Simulation summary

Crystal & Space group & Case & Method & Net magnetic moment [μB per atom] \\
\hline
Ag2Cr2SnS6 & C2/m & - & r2SCAN & 0.55 \\
Co1 Fe2 Ni1 Pt2(110) & P4mm & 3.7 Å film & PBEsol & 1.61 \\
HfMnIrRh & F-43m & (110) surface, 6.6 Å film & r2SCAN & 1.12 \\
K2FeRuO6 & R3m & - & HSE06 & 0.20 \\
KCrS2 & P-3m1 & - & mBEEF & 0.75 \\
Sc2Co3Ga & P63/mmc & (10-10) surface, 8.6 Å film & PBEsol & 0.19 \\
hexagonal UPt$_3$(10$\bar{1}$0) & - & 9.8 Å film & HISS & 0.56 \\
Co3 Sc2 Zr1 & P4/mmm & - & PBEsol & 0.12 \\
Cr1 Fe1 Nb2 Ru2 & C2/m & - & PBEsol & 0.17 \\
SmRh & Pm-3m & (110) surface, 4.8 Å film & PBEsol+SOC & 2.75 \\
Nb1 O4 V1(110) & C2/m & 7.3 Å film & PBEsol & 0.33 \\
Co8 V5(10$\bar{1}$1) & R$\bar{3}$m & 3.9 Å film & PBEsol & 0.36 \\